Computed values

LDA run on Mg3NH3 [Pm-3m] finished: ΔH_f = -0.71 eV/atom
SCAN run on BrCsI2Pb [No. 47], input structure in space group P21/m (remark: doubtful: it includes the strain energy of another functional's geometry) finished: ΔH_f = -1.33 eV/atom
SevenNet-l3i5 (machine-learned potential) run on GaPbPd5 [No. 160] finished: ΔH_f = -0.32 eV/atom
LDA run on GaAl5N5P [P3m1] finished: ΔH_f = -1.31 eV/atom
PBEsol run on GaInN3Sc [No. 156] (remark: doubtful: it includes the strain energy of another functional's geometry) finished: ΔH_f = -0.68 eV/atom
rev-vdW-DF2 run on MoSe8V2W [No. 187] finished: ΔH_f = -0.67 eV/atom
LDA run on AsGa2Sb [No. 156] finished: ΔH_f = -0.18 eV/atom
r²SCAN+rVV10 run on Ge3O8Sn [No. 5] (remark: doubtful: it includes the strain energy of another functional's geometry) finished: ΔH_f = -1.73 eV/atom
r2SCAN run on Nb4TaN5 [C2/m] (remark: doubtful: it includes the strain energy of another functional's geometry) finished: ΔH_f = -1.11 eV/atom
LDA run on AsAuCu2S4 [No. 111] (remark: doubtful: it includes the strain energy of another functional's geometry) finished: ΔH_f = -0.17 eV/atom
PET-MAD-S 1.6 (machine-learned potential) run on PbTe2Zn [No. 115] finished: ΔH_f = -0.37 eV/atom
MACE-MPA-0 (machine-learned potential) run on BiO7SbY2 [No. 74] finished: ΔH_f = -2.54 eV/atom
MACE-MPA-0 (machine-learned potential) run on LiO8RbTi4 [No. 216] finished: ΔH_f = -2.74 eV/atom
vdW-DF-C09 run on O5RuW [No. 123] (remark: doubtful: it includes the strain energy of another functional's geometry) finished: ΔH_f = -1.49 eV/atom
PET-OMat-S (machine-learned potential) run on Au6STeCl2 [C2] finished: ΔH_f = 0.03 eV/atom
r²SCAN+D3(BJ) run on Zn3Al2SnO8 [Cm] (remark: doubtful: it includes the strain energy of another functional's geometry) finished: ΔH_f = -2.28 eV/atom